First-principles data

BaCu2O2 (space group I41/amd) / DFT-PBEsol (remark: doubtful) / mean clamped-ion dielectric constant 6.197 / zero-frequency electronic refractive index (directional average) 2.490
CClN (space group I4mm) / N12 / mean clamped-ion dielectric constant 2.055 / zero-frequency electronic refractive index (directional average) 1.433 / optical birefringence (extraordinary minus ordinary) 0.361
GeMg2Te4 (space group No. 121) / DFT-PBEsol (remark: doubtful) / mean clamped-ion dielectric constant 7.675 / zero-frequency electronic refractive index (directional average) 2.770
Ga2SeTe2 (space group Imm2) / DFT-PBEsol (remark: doubtful) / mean clamped-ion dielectric constant 10.58 / zero-frequency electronic refractive index (directional average) 3.253
BrF6Li (space group No. 166) / EV93 / mean clamped-ion dielectric constant 2.320 / zero-frequency electronic refractive index (directional average) 1.523 / optical birefringence (extraordinary minus ordinary) -0.017
As3Cd2CsMg2 (space group No. 115) / DFT-PBEsol (remark: doubtful) / mean clamped-ion dielectric constant 10.26 / zero-frequency electronic refractive index (directional average) 3.203